We ran DFT-LDA on Y₂Sc₂CSb₂ in I4/mmm and found that its heat of formation is -1.06 eV/atom.
When Sr₂TiAlO₆ in Fm3̄m is calculated with DFT-LDA, the heat of formation is -3.33 eV/atom.
We ran HSE06 hybrid DFT on SnPb₃Ge₄Si₄ in P1 and found that its heat of formation is 0.21 eV/atom.
When RbLi₂InBr₆ in R3̄ is calculated with DFT (PBEsol), the heat of formation is -1.46 eV/atom.
We ran DFT-LDA on Y₄Sn₂N in I4/mmm (remark: doubtful: it includes the strain energy of another functional's geometry) and found that its heat of formation is -1.23 eV/atom.
We ran DFT-LDA on CoRuAu₂ in I4̄m2 and found that its heat of formation is 0.43 eV/atom.
When Nb₂Cr₃Mo in R3̄m is calculated with DFT (PBEsol), the heat of formation is 0.03 eV/atom.
We ran PET-MAD-S 1.6 (machine-learned potential) on LiVF₆ in C2/m and found that its heat of formation is -3.06 eV/atom.
When Lu₂OSeF₂ in R3̄m is calculated with r2SCAN+rVV10, the heat of formation is -3.66 eV/atom.
When CaPtGa in P6₃/mmc is calculated with MS2, the heat of formation is -0.78 eV/atom.
We ran DFT (PBEsol) on HfSn₂GeO₈ in Cmm2 and found that its heat of formation is -2.14 eV/atom.
When Ta₂VRu₃Co₃Pt₃ in P1̄ is calculated with r2SCAN meta-GGA, the heat of formation is -0.35 eV/atom.